With r²SCAN, we obtain for CuGeHo (space group P6$_{3}$mc) a K$_{0}$ of 97 GPa. With r²SCAN, we obtain for AgO$_{3}$Te (space group P2$_{1}$/c) an electron mass 8° off the a-axis of 0.70 m_0, an electron effective mass along [010] of 1.2 m_0 and an electron effective mass along a direction 8° from the reciprocal axis c* of 1.6 m_0. Calculations on Fe$_{8}$IrNb$_{3}$ (space group R3m) with r²SCAN yield a calculated band gap including spin-orbit coupling of 0.00 eV. With r2SCAN+rVV10, we obtain for Ba$_{2}$S$_{4}$Ta (space group I4/mmm) a net magnetic moment μ of 0.00 μB/atom.